First-principles data

r²SCAN+rVV10 gives the reaction O-H* + Hf(MeCp)2Me2 → O-Hf(MeCp)2Me* + CH4 (Hf(MeCp)2Me2 = dimethylbis(methylcyclopentadienyl)hafnium) on a-Al₂O₃ (7.2 OH/nm²) (supercell area of 2.22 nm²) (remark: one patch of a glass that a learned potential made; the slab has a lower form) a d_TS(H–C) of the bond formed in the reaction of 1.49 Å, a d_TS(Hf–O) of the bond formed in the reaction of 2.15 Å, a d_TS(O–H) of the bond cleaved in the reaction of 1.14 Å, a d_TS(Hf–C) of the bond cleaved in the reaction of 2.62 Å, a lower limit of the transition-state imaginary frequency of 857 1/cm and a ΔE_ZPE of the transition state with respect to the isolated reactants of 0.00 eV.
r²SCAN+rVV10 predicts that the reaction Ru(dmbd)(CO)2* + H2 → RuH(CO)2(dmbd·H)* on amorphous Si3N4 with 4.3 NH2 and 4.3 NH per nm², carrying the product of Ru(dmbd)(CO)3 → Ru(dmbd)(CO)2* + CO (1.16 nm² cell) (remark: one patch of a glass that a learned potential made; the slab has a lower form) has a d_TS(H–C) of the bond formed in the reaction of 1.68 Å, a d_TS(Ru–H) of the bond formed in the reaction of 1.65 Å, a H-H separation in the transition state, bond broken in the reaction of 1.07 Å and a lower limit of the transition-state imaginary frequency of 848 1/cm.
r²SCAN+rVV10 predicts that the reaction Si-H* + MgCp2 → Si-Mg(C5H5)* + CpH (ligand exchange on a hydrogen-ended surface) on Si(100)-(2×1)-H with singly H-terminated dimer atoms (surface supercell of 1.18 nm²) has a d(H–C) at the TS (bond formed) of 1.43 Å, a d(Mg–Si) at the TS (bond formed) of 2.91 Å, a TS bond length of the Si–H bond that is cleaved of 1.81 Å, a TS bond length r(Mg–C), shortest of 5 bonds broken in the reaction of 2.38 Å, a TS bond length r(Mg–C), longest of 5 bonds broken in the reaction of 3.05 Å and a lower limit of the transition-state imaginary frequency of 816 1/cm.
r²SCAN+rVV10 predicts that the reaction O-H* + HfCp2Me2 → O-Hf(C5H5)2Me* + CH4 (HfCp2Me2 = bis(cyclopentadienyl)dimethylhafnium) on methyl-terminated amorphous SiO₂ with residual OH (2.8 Si-CH₃ and 1.4 OH per nm²), a model of SiOCH (supercell area of 1.45 nm²) (remark: one patch of a glass that a learned potential made; the slab may have a lower form) has a d_TS(H–C) of the bond formed in the reaction of 1.55 Å, a d_TS(Hf–O) of the bond formed in the reaction of 2.50 Å, a d_TS(O–H) of the bond cleaved in the reaction of 1.09 Å, a d_TS(Hf–C) of the bond cleaved in the reaction of 2.42 Å, a lower limit of the transition-state imaginary frequency of 206 1/cm and a ΔE_ZPE of the transition state with respect to the isolated reactants of 0.01 eV.
r²SCAN+rVV10 gives the reaction C6H15O3Si* + H2O → Si(nPr)(OMe)3 + OH* at a full inhibitor layer of trimethoxy(propyl)silane (bound by Si(nPr)(OMe)3 → SiC6H15O3* + ½ H2; 1.9 per nm²) on bare Ru(0001) (1.57 nm² cell) a d_TS(H–C) of the bond formed in the reaction of 1.35 Å, a d_TS(O–H) of the bond cleaved in the reaction of 1.31 Å, a d_TS(C–Ru) of the bond cleaved in the reaction of 2.47 Å, an O-Ru interatomic distance at the TS geometry (shorter of two bonds broken in the reaction) of 2.26 Å, a longer of the two scissile O–Ru bond lengths in the TS geometry of 2.26 Å and a lower limit of the transition-state imaginary frequency of 1334 1/cm.
r²SCAN+rVV10 gives the reaction O-H* + SnMe4 → O-SnMe3* + CH4 (first ligand exchange) on hydroxylated β-Ga2O3(010), with 5.8 terminal OH and 5.8 bridging OH per nm² (1.37 nm² cell) a d(H–C) at the TS (bond formed) of 1.54 Å, a d(Sn–O) at the TS (bond formed) of 2.20 Å, a TS bond length of the O–H bond that is cleaved of 1.11 Å, a TS bond length of the Sn–C bond that is cleaved of 2.55 Å and a lower limit of the transition-state imaginary frequency of 849 1/cm.
r²SCAN+rVV10 gives the reaction O-H* + O-ZnEt* → (O)2Zn* + C2H6 (later ligand exchange; following O-H* + ZnEt2 → O-ZnEt* + C2H6; the grafted Zn is bonded to one O and one OH of the surface) on hydroxylated bixbyite In₂O₃(111) (3.4 bridging OH nm⁻²) (surface supercell of 1.78 nm²) (remark: the saddle covers only part of the step) a d(H–C) at the TS (bond formed) of 1.27 Å, a d(Zn–O) at the TS (bond formed) of 2.95 Å, a TS bond length of the O–H bond that is cleaved of 1.47 Å, a TS bond length of the Zn–C bond that is cleaved of 2.11 Å and a lower limit of the transition-state imaginary frequency of 749 1/cm.
r²SCAN+rVV10 gives the reaction C5H4N* + H2O → pyridine + OH* at a full inhibitor layer of pyridine (bound by pyridine → C5H4N* + ½ H2; 4.5 per nm²) on TiN (100), bare (supercell area of 1.78 nm²) a d_TS(H–C) of the bond formed in the reaction of 1.47 Å, a d_TS(O–H) of the bond cleaved in the reaction of 1.17 Å, a d_TS(C–Ti) of the bond cleaved in the reaction of 2.70 Å, a d_TS(N–Ti) of the bond cleaved in the reaction of 2.21 Å, a lower limit of the transition-state imaginary frequency of 816 1/cm and a ΔE_ZPE of the transition state with respect to the isolated reactants of -0.01 eV.